Computed values

## Ta3Zr/a-HfO2 stack
r²SCAN results
remark: a learned potential made the glass; this method failed a lab check: effective work function on HfO₂
effective work function of the metal on the dielectric: 3.55 eV